{"formula": "Mg₂Cd₃Se₅ (magnesium cadmium selenide)", "sg": "Cmc2₁", "case": "temperature: 300", "xc": "r2SCAN+rVV10", "maximum directional lattice thermal conductivity at room temperature from the Boltzmann transport equation with r2SCAN [W/(m K)]": 3.89, "direction-averaged phonon thermal conductivity of the isotopically pure crystal at room temperature from the Boltzmann transport equation with r2SCAN [W/(m K)]": 3.22, "four-phonon scattering rate of heat-carrying phonons normalized to their total rate at room temperature (Boltzmann equation, r2SCAN functional) [%]": 19.3, "MFP below which phonons contribute 50% of κ_lat at room temperature (r²SCAN, BTE) [nm]": 106.5, "lattice thermal conductivity along the a axis at room temperature from the Boltzmann transport equation with r2SCAN [W/(m K)]": 2.76, "b-axis lattice thermal conductivity at room temperature from the Boltzmann transport equation with r2SCAN [W/(m K)]": 2.84}
{"formula": "intermetallic RbHg₂In₄(131) slab", "sg": "Cmmm", "xc": "r2SCAN+rVV10", "electron work function [eV]": 3.45}
{"formula": "Ag₂In₂TeS₃", "sg": "C2", "case": "temperature: 300, mass of: In, mass: 69.7", "xc": "Boltzmann equation in r2SCAN, with In's mass set to 69.7", "directionally averaged κL at room temperature from the r2SCAN phonon BTE with one element's mass altered [W/(m K)]": 0.76, "largest principal value of the r2SCAN BTE lattice thermal conductivity tensor at room temperature with the mass of one element artificially altered [W/(m K)]": 0.90, "lowest directional κL at room temperature (r2SCAN, phonon BTE, mass of one element altered) [W/(m K)]": 0.66, "κ_lat anisotropy ratio (max/min) at room temperature from the r2SCAN phonon BTE with mass substitution on a single element": 1.37, "isotopically pure average lattice thermal conductivity at room temperature (r2SCAN, BTE, one element's mass changed) [W/(m K)]": 0.76, "r²SCAN BTE mode-averaged phonon linewidth normalized by frequency at room temperature with mass substitution on one element [%]": 4.26}
{"formula": "CdGaAsS", "sg": "R3m", "xc": "a thermal average over PBEsol's bands (fitted to HSE06's, with spin-orbit coupling)", "hole conductivity effective mass (HSE06 bands) [m_0]": 0.333}
{"formula": "intermetallic MnGaAl₂", "sg": "P4₂/mnm", "xc": "Meep, on r2SCAN", "ER of the wire-grid polarizer (WGP) at 365 nm [dB]": 49.7, "365 nm transmittance as a wire-grid polarizer [%]": 60}
{"formula": "ilmenite-type zinc metatitanate(101̄7) slab", "sg": "R3̄", "xc": "r2SCAN+rVV10", "specific surface energy [J/m²]": 1.07}
{"formula": "CdSiAsP", "sg": "Cc", "xc": "TASK", "calculated Eg^dir − Eg (TASK) [eV]": 0.00}
{"formula": "C₆O₃N₆(110) slab", "sg": "P2₁2₁2₁", "xc": "r2SCAN+rVV10", "remark": "perhaps lowered by a distortion", "specific surface energy [J/m²]": 0.07}